Simulation summary

Q: What does r2SCAN meta-GGA give for the TiPdGe–aluminum nitride (000-1) interface?
A: The interfacial energy σ is 1.97 J m⁻².